With WC, we obtain for Pd3In (Pm-3m) (+1.6% uniaxial strain along [110], other dimensions held) a density of states within about 0.2 eV of the Fermi energy of 0.818 states/eV per atom, a mean magnitude of the group velocity on the Fermi surface of 3.477 10⁵ m/s, an energy difference ΔE with respect to the unstrained lattice of 3.022 meV atom⁻¹ and an axial stress under uniaxial loading (tensile positive) of 3.664 GPa.